Computed values

Compound, Space group, Functional, net magnetization [Bohr magnetons per atom]
orthorhombic KAgTe, "Pnma, orthorhombic", r2SCAN+rVV10, 0.00